{"formula": "Sn2Ni2La3", "sg": "No. 71", "xc": "r2SCAN", "DOS at EF with SOC [per eV per atom]": 0.75}
{"formula": "Ba2CeBiO6", "sg": "R-3", "xc": "r2SCAN", "DOS at EF with SOC [per eV per atom]": 0.42}
{"formula": "AgNi2Hf2", "sg": "No. 127", "xc": "r2SCAN", "DOS at EF with SOC [per eV per atom]": 0.59}
{"formula": "Ru2ThGeSi", "sg": "No. 107", "xc": "r2SCAN", "DOS at EF with SOC [per eV per atom]": 0.46}